Simulation summary

non-crystalline HfO2 with 6.7 surface OH groups per square nanometer, reaction O-H* + Hf(NMe2)4 → O-Hf(NMe2)3* + HNMe2 (Hf(NMe2)4 = tetrakis(dimethylamido)hafnium) at a full inhibitor layer of phenylphosphonic acid (bound by PhPO3H2 + OH* → PC6H5O3* + H* + H2O; 3.3 per nm²), less one molecule per cell,, 1.19 nm² cell; optB88-vdW//r²SCAN+rVV10 (remark: not checked against measurements; one patch of a glass that a learned potential made); transition-state energy (relative to the separated reactants) -0.69 eV; activation barrier (from the adsorbed state) 0.62 eV; shift of the transition-state energy by the inhibitor (inhibited less uninhibited surface, each at its best site) 1.32 eV; reaction energy (from the separated reactants to the adsorbed products) -1.58 eV; reaction energy (from the separated reactants to the separated products) -2.54 eV
clean W(110) surface, reaction [C6H6N]* + HfCp2Cl2 → Cl* + [C6H6N]Hf(C5H5)2Cl* (HfCp2Cl2 = dichlorobis(cyclopentadienyl)hafnium) at a full inhibitor layer of aniline (bound by aniline → C6H6N* + ½ H2; 2.7 per nm²), less one molecule per cell,, 1.48 nm² cell; r²SCAN+rVV10 (remark: not checked against measurements; from a constrained structure, not a true saddle); transition-state energy (relative to the separated reactants) 0.18 eV; activation barrier (from the adsorbed state) 1.70 eV